{"formula": "GaNbO4", "sg": "I41md, No. 109", "case": "(110) surface plane, 4.6 Å film", "xc": "HSEsol", "CBM depth below vacuum [eV]": 4.09}
{"formula": "alpha-TeO2", "sg": "P41212", "case": "(101) surface, 8.1 Å film", "xc": "PBEsol", "CBM depth below vacuum [eV]": 3.73}